| compound | symmetry | case | functional | remark | result |
|---|---|---|---|---|---|
| Pb₂O₃ | R-3 | - | DFT-PBEsol | - | mean electronic relative permittivity 7.039; long-wavelength refractive index (mean over directions) 2.653 |
| InAl₂P₂Sb | I-4m2 | - | DFT-PBEsol | doubtful | mean electronic relative permittivity 10.69; mean lattice thermal conductivity at 300 K 24.73 W/(m K); lattice thermal conductivity across the c axis at 300 K 28.10 W/(m K); mean lattice thermal conductivity at 300 K with a single isotope of each element 24.99 W/(m K); long-wavelength refractive index (mean over directions) 3.269 |
| Sc6InGaN8 | R3m | - | DFT-PBEsol | doubtful | mean electronic relative permittivity 10.57; mean lattice thermal conductivity at 300 K 8.963 W/(m K); lattice thermal conductivity across the c axis at 300 K 10.31 W/(m K); lattice thermal conductivity along the c axis at 300 K 6.263 W/(m K); mean lattice thermal conductivity at 300 K with a single isotope of each element 8.982 W/(m K); long-wavelength refractive index (mean over directions) 3.251 |
| Cs3AsO4 | P63 | - | GAM | - | mean electronic relative permittivity 2.489; long-wavelength refractive index (mean over directions) 1.577; birefringence (extraordinary less ordinary index) 0.009 |
| Sr₄AsP₁₁ | P1 | - | DFT-PBEsol | doubtful | mean electronic relative permittivity 11.49; long-wavelength refractive index (mean over directions) 3.390 |
| Zn₂Si₂P₃Sb | C2 | cell parameters taken from Cd₂Si₂P₃Sb | DFT-PBEsol | doubtful | mean electronic relative permittivity 13.41; long-wavelength refractive index (mean over directions) 3.662 |
| Cs4Sn4Br5Cl7 | Pm | - | DFT-r2SCAN | - | mean electronic relative permittivity 3.556; long-wavelength refractive index (mean over directions) 1.886 |
| AgHfVO5 | C2/c | - | HLE16 | - | mean electronic relative permittivity 4.308; long-wavelength refractive index (mean over directions) 2.076 |